DFT results

Q: What does BEEF-vdW give for Ga4Mg4PN3 in I4mm (remark: doubtful: the cell and its end members may not have kept one structure)?
A: The energy of mixing from MgGaN and MgGaP in the P4/nmm structure is 90.58 meV/atom.